Simulation summary

Calculations on Fe1 Pd5(010) surface (space group Cmmm) (17.2 Å thick film) with GGA-PBEsol yield an electronic density of states near the Fermi level (within about 0.2 eV) of 0.935 states/eV per atom, a spin polarization near the Fermi level of -33.03 % and a highest spin magnetic moment among all atomic sites of 3.348 μB. With Stillinger-Weber (force field), we obtain for ordered Cd0.6Hg0.4Se0.2Te0.8 (space group R3m) a modulus of rigidity (Hill average) of 18.93 GPa, a Hill Young's modulus E_H of 49.73 GPa, an elastic modulus C11 of 71.94 GPa, an elastic modulus C12 of 31.79 GPa, an elastic modulus C13 of 29.51 GPa and an elastic modulus C33 of 74.74 GPa. Calculations on neutral C_{i} in Cr3 V1 (space group Cmcm) (supercell of 32 atoms, under vanadium-rich conditions) with HSE (remark: doubtful: it includes the strain energy of another functional's geometry) yield a formation energy of 0.37 eV. With PBEsol+SOC, we obtain for a thin film exposing the (010) face of Lu1 Ni1 (ca. 8 Å thick) an electronic density of states near the Fermi level (within about 0.2 eV) of 0.720 states/eV per atom. Calculations on a thin film exposing the (100) face of Au1 Br3 K1 (about 11 Å thick, orientation given in the ordered crystal's axes, with iodine in place of the outermost bromine) with HSE yield a calculated bandgap of 0.86 eV. With DFT-LDA, we obtain for Cr_{Sn} in NaCl-type SnTe (1-in-16 replacement) (remark: doubtful: it includes the strain energy of another functional's geometry) a ΔE_sub of 1.76 eV. With GGA-PBEsol, we obtain for C2 Ga1 S1 Ti4 (space group P-6m2) (remark: without LO-TO splitting) a maximum zone-center phonon frequency (no LO-TO splitting) of 647 1/cm. With MACE-MPA-0 (machine-learned potential), we obtain for a neutral Au vacancy in Ni4AuAl3 (space group P4/mmm) (32-atom cell, from the pure elements) a formation energy of 1.64 eV.